| Crystal | Space group | Method | Result |
|---|---|---|---|
| RuAu5Zn6 | Cmmm | DFT-r2SCAN | Bader volume averaged over Ru sites 17.0 Å^3; Bader volume averaged over Au sites 19.4 Å^3; Bader volume averaged over Zn sites 11.4 Å^3 |
| YSc2RhPd2Sn3 | Amm2 | DFT-r2SCAN | Bader volume averaged over Y sites 14.9 Å^3; Bader volume averaged over Sc sites 11.7 Å^3; Bader volume averaged over Rh sites 20.7 Å^3; Bader volume averaged over Pd sites 24.9 Å^3; Bader volume averaged over Sn sites 23.5 Å^3 |